Calculated properties

With LAK on r²SCAN geometries, we obtain for an O atom (bonded to 1 In, 1 Ga and 1 Zn; 3.54 Å from the defect) at an O vacancy holding two H (charge +2; as one H on metal and a hydroxyl; the missing O was bonded to 2 Ga and 1 Zn; nearest metals Ga at 2.0 Å, Zn at 2.1 Å, Ga at 2.5 Å, Ga at 3.1 Å and In at 3.4 Å) in amorphous InGaZnO4 (a-InGaZnO4) (remark: such values missed their lab check; a learned potential made the glass) a quadrupole coupling C_Q of ¹⁷O of 4.87 MHz.